Simulation summary

Q: What does HSE06 hybrid DFT give for Na replacing Ca (Na_Ca) in Mn2CaBaO5 (P4/mmm, #123) (site fraction 1/4) (remark: not the ground state)?
A: The net spin moment of the cell is 31 μB and the largest spin moment on one atom is 3.420 μB.

Q: What does DFT (PBEsol) give for Sr replacing Ba (Sr_Ba) (next to 3 O) in IrBa6O2 (C2/m, #12) (site fraction 1/18)?
A: The substitution energy is 0.00 eV.

Q: What does rev-vdW-DF2 give for Cd replacing Hg (Cd_Hg) (4-fold site) in HgS (Pmn2_1, #31) (site fraction 1/12)?
A: The substitution energy is -0.92 eV.

Task: estimate the optB88-vdW result for a (100)-oriented film of MoV2Nb8 (approximately 8 Å thick, indexed in the unit cell of the ordered structure).
Answer: work function 4.15 eV

Task: estimate the r2SCAN+SOC result for Zn2HgS3 (P3m1, #156).
Answer: hole mass (harmonic mean over directions) 0.384 m_e

Q: What does rev-vdW-DF2 give for a two-dimensional (2D) nanosheet of BiSbS3 (C2/m, #12) (1 ML)?
A: The cleavage energy is 0.29 J/m2.

Task: estimate the r2SCAN+D3(BJ) result for BiAgSBr2 (Cmcm, #63).
Answer: calculated widest gap near the Fermi level 0.777 eV and calculated gap between filled and empty levels 0.777 eV

Task: estimate the HSEsol result for MgSe (I-43m, #217).
Answer: volume 32.5 Å³/atom

Task: estimate the HSE06+D3 result for In2Te2S3 (C2/m, #12).
Answer: volume 29.2 Å³/atom

Q: What does PET-OMat-S (machine-learned potential) give for the (11-20) surface of In5NP2Sb2 (R3m) (8.4 Å film)?
A: The surface energy is 0.21 J/m2.

Q: What does HSE06 hybrid DFT give for Sr2Zn5Sn3 (P4mm)?
A: The density of states within about 0.4 eV of the Fermi level is 0.227 states/eV per atom.

Task: estimate the DFT (PBEsol) result for a neutral vacant As site (Vac_As) (next to 4 In) in GaIn4B2As7 (Imm2, #44) (28-atom cell, chemical potentials of the pure elements).
Answer: defect formation energy 1.39 eV